Task: estimate the HSE06 hybrid DFT result for PbAg₂Br₄ (C2/m, #12) (+1.5% biaxial strain in the (010) plane, other dimensions held).
Answer: calculated lowest direct bandgap 3.660 eV

Task: estimate the MS2 result for Al₃CuRu₂ (P4/mmm, #123).
Answer: electronic density of states near the Fermi level (within about 0.2 eV) 0.287 states/eV per atom

Task: estimate the r2SCAN meta-GGA result for AlMoV₄ (P4/mmm, #123) (at 2 GPa).
Answer: electronic density of states near the Fermi level (within about 0.2 eV) 0.768 states/eV per atom

Task: estimate the r2SCAN meta-GGA result for NiCu₃ (Pmm2, #25).
Answer: calculated density 9.284 g/cm3, average nearest-neighbor distance 2.482 angstrom, a-axis length 2.516 angstrom, unit cell dimension b 4.113 angstrom, lattice parameter c 4.309 angstrom and average Ni-site bond length (12 nearest neighbors) 2.506 angstrom

Task: estimate the PBEsol+DMFT result for Fe₃Mn (Pm3̄n, #223).
Answer: largest persistent d-electron local moment in the paramagnet 2.551 Bohr magnetons and largest instantaneous d-electron local moment 3.090 Bohr magnetons

Task: estimate the HSE06 hybrid DFT result for TlLiMg₂Se₄ (Cm, #8).
Answer: calculated lowest direct bandgap 1.372 eV

Q: What does PET-OMat-S (machine-learned potential) give for Fe₇Pt₂ (P3̄1m, #162) (remark: doubtful: the cell is unstable against strain in DFT)?
A: The c11 is 182.9 GPa, the c12 is 136.0 GPa, the c13 is 142.7 GPa, the c33 is 204.7 GPa and the c44 is -456.9 GPa.

Q: What does r²SCAN+D3(BJ) give for TiF (titanium monofluoride) (R3̄m, #166) (+1% biaxial strain in the (0001) plane)?
A: The elastic strain energy is 2.004 meV per atom and the mean biaxial stress (tension positive) is 2.618 GPa.

Task: estimate the r2SCAN meta-GGA result for RuBaN (P4₂/mmc, #131).
Answer: formation enthalpy -0.33 eV atom⁻¹

Task: estimate the r2SCAN meta-GGA result for Sc2SbSe (R-3m).
Answer: lowest Γ-point phonon frequency excluding acoustic modes (imaginary reported as negative) 140.3 cm⁻¹

Q: What does r2SCAN meta-GGA give for MoW₂Ta (Immm, #71) (at 8 GPa)?
A: The first-shell Ta bond distance (max.) is 2.777 angstrom and the volume change is -2.661 %.

Task: estimate the HSE06 hybrid DFT result for LaBrClI (Pm, #6) (+3.38% shear strain between [100] and [010]).
Answer: average nearest-neighbor distance 3.059 angstrom, d_min(La–first shell) 2.903 angstrom and first-shell La bond distance (max.) 3.539 angstrom

Task: estimate the r2SCAN meta-GGA result for Al4AsBi3 (P-43m) (remark: without LO-TO splitting).
Answer: ω_max(Γ) 337 cm⁻¹

Task: estimate the r2SCAN meta-GGA result for ordered Rb₀.₅Li₀.₅TlBr₀.₅Cl₁.₅ (Pm, #6) (remark: without LO-TO splitting).
Answer: ω_max(Γ) 351 cm⁻¹

Task: estimate the PET-OMAD-S (machine-learned potential) result for Al₂ZrGe (I4/mmm, #139).
Answer: Hill-averaged shear modulus GH 67.91 GPa, E_VRH 167.6 GPa, c11 197.3 GPa, c12 112.2 GPa, c13 34.94 GPa and c33 197.9 GPa

Q: What does AM05 give for Ag₃Li₅ (Cmmm, #65)?
A: The electronic density of states near the Fermi level (within about 0.2 eV) is 0.351 states/eV per atom.

Task: estimate the PET-OMat-S (machine-learned potential) result for Sc3In3AlGaN8 (P2/m).
Answer: V/N 11.5 Å³ per atom

Measurements on unstrained AlN (wurtzite, P63mc) find a band gap of 6.28 eV (300 K).
Q: What does GLLB-SC give for AlN (aluminum nitride) (+1.5% shear strain between [1-100] and [11-20])?
A: The calculated bandgap is 6.54 eV.

In the lab, LiNbO3 (R3c) shows a smallest direct gap of 4.0 eV (single crystal, 298 K, direct transition).
Task: estimate the PBE0-1/3 result for LiNbO3 (P-1).
Answer: calculated lowest direct bandgap 6.796 eV

Q: What does PET-MAD-S 1.6 (machine-learned potential) give for ordered ZrIn₀.₅Al₀.₅ (P4/mmm, #123)?
A: The bulk modulus K is 93 GPa.

Q: What does r²SCANh give for Cd2MnS3 (P63mc) (on the lattice of Cd2ZnS3)?
A: The calculated bandgap is 1.88 eV.

Task: estimate the DFT (PBEsol) result for AgYBaSTe₂ (Cmcm, #63).
Answer: V/N 28.0 Å³ per atom

Task: estimate the DFT (PBEsol) result for ordered In₀.₂₅Al₀.₇₅As₀.₂₅P₀.₇₅ (Amm2, #38).
Answer: lowest Γ-point phonon frequency excluding acoustic modes (imaginary reported as negative) 52.70 cm⁻¹, direction-averaged lattice contribution to the thermal conductivity at 300 K 24.30 W m-1 K-1 and κl,avg (300 K, no isotope scattering) 24.34 W m-1 K-1

Task: estimate the DFT (PBEsol) result for V₃NbNi₄ (I4/mmm, #139).
Answer: lowest Γ-point phonon frequency excluding acoustic modes (imaginary reported as negative) 85.68 cm⁻¹